Computed values

## Cr-Rh compound CrRh (space group Cmmm, orthorhombic)
MACE-MPA-0 (machine-learned potential) results
lowest optical-branch frequency at the BZ center (negative for an imaginary mode): 121.2 1/cm

## Ta-W-Mo compound Ta5W4Mo (space group P4/mmm, tetragonal)
DFT (PBEsol) results
lowest optical-branch frequency at the BZ center (negative for an imaginary mode): 42.20 1/cm

## Ta-W-Mo compound Ta2W9Mo (space group P-3m1, trigonal)
EAM (force field) results
lowest optical-branch frequency at the BZ center (negative for an imaginary mode): 79.00 1/cm

## titanium cobalt germanide (Ti2Co3Ge) (space group P63/mmc, hexagonal)
SevenNet-0 (machine-learned potential) results
lowest optical-branch frequency at the BZ center (negative for an imaginary mode): 80.77 1/cm

## Nb4Mo (space group I4/m)
DFT (PBEsol) results
lowest optical-branch frequency at the BZ center (negative for an imaginary mode): 167.2 1/cm

## Mg-Au-Ag compound Mg2Au3Ag4 (space group C2/m, monoclinic)
DFT (PBEsol) results
lowest optical-branch frequency at the BZ center (negative for an imaginary mode): 53.30 1/cm

## scandium iron silicide (ScFeSi) (space group P4/nmm, tetragonal)
DFT (r2SCAN) results
lowest optical-branch frequency at the BZ center (negative for an imaginary mode): 172.2 1/cm

## LuH2Br (space group R-3m)
PET-OMAD-S+D3(BJ) (machine-learned potential) results
lowest optical-branch frequency at the BZ center (negative for an imaginary mode): 54.02 1/cm

## Cr-Al compound Cr3Al4 (space group I4/mmm, tetragonal)
DFT (PBEsol) results
lowest optical-branch frequency at the BZ center (negative for an imaginary mode): 150.7 1/cm

## Nb-W-Mo compound Nb3WMo6 (space group P21/m, monoclinic)
DFT (PBEsol) results
lowest optical-branch frequency at the BZ center (negative for an imaginary mode): 115.3 1/cm

## La-Ni-Cu-Ga compound LaNiCuGa (space group R3m, rhombohedral)
PET-OMat-S (machine-learned potential) results
lowest optical-branch frequency at the BZ center (negative for an imaginary mode): 80.64 1/cm

## Ag-Zn-Sn compound Ag2Zn2Sn (space group P4/mbm, tetragonal)
PET-OMAD-S (machine-learned potential) results
lowest optical-branch frequency at the BZ center (negative for an imaginary mode): 13.60 1/cm

## CaCu2GeSe4 (space group I-42m)
DFT (PBEsol) results
lowest optical-branch frequency at the BZ center (negative for an imaginary mode): 24.14 1/cm

## Sc2PBi (space group P63/mmc, hexagonal)
PET-OMat-S (machine-learned potential) results
lowest optical-branch frequency at the BZ center (negative for an imaginary mode): 50.22 1/cm

## Pd-Cu-In compound Pd3CuIn2 (space group P4/mmm, tetragonal)
PET-OMat-S (machine-learned potential) results
lowest optical-branch frequency at the BZ center (negative for an imaginary mode): 70.11 1/cm

## potassium palladium cobalt sulfide (K2Pd2CoS4) (space group Fmmm, orthorhombic)
DFT (PBEsol) results
lowest optical-branch frequency at the BZ center (negative for an imaginary mode): 66.82 1/cm

## Sc-Pd-Au compound ScPd4Au5 (space group P-1, triclinic)
DFT (PBEsol) results
lowest optical-branch frequency at the BZ center (negative for an imaginary mode): 78.60 1/cm

## PdTl2F6 (space group P-3m1)
DFT-LDA results
lowest optical-branch frequency at the BZ center (negative for an imaginary mode): 55.01 1/cm

## Pt-Ni-Cu compound Pt2NiCu3 (space group I41/amd, tetragonal)
EAM (force field) results
lowest optical-branch frequency at the BZ center (negative for an imaginary mode): 65.71 1/cm

## Sc-Pd-Cu-Sn compound ScPdCuSn (space group F-43m, cubic)
PET-MAD-S 1.6 (machine-learned potential) results
lowest optical-branch frequency at the BZ center (negative for an imaginary mode): 92.86 1/cm

## Pt3TeSe5 (space group R3)
rVV10 results
lowest optical-branch frequency at the BZ center (negative for an imaginary mode): 87.30 1/cm

## V-Mn-Pd compound V2MnPd8 (space group C2/m, monoclinic)
DFT (PBEsol) results
remark: doubtful
lowest optical-branch frequency at the BZ center (negative for an imaginary mode): 93.59 1/cm

## Y-Au-Zn compound Y3AuZn2 (space group P4/mmm, tetragonal)
PET-OMat-S (machine-learned potential) results
lowest optical-branch frequency at the BZ center (negative for an imaginary mode): 60.77 1/cm

## manganese platinum silicide (MnPt7Si2) (space group I4/mmm, tetragonal)
DFT (PBEsol) results
remark: not the ground state
lowest optical-branch frequency at the BZ center (negative for an imaginary mode): 63.99 1/cm